Calculated properties

* rhombohedral CsCu2Si [R-3m]: PBEsol bulk resistivity at room temperature 25.4 uOhm cm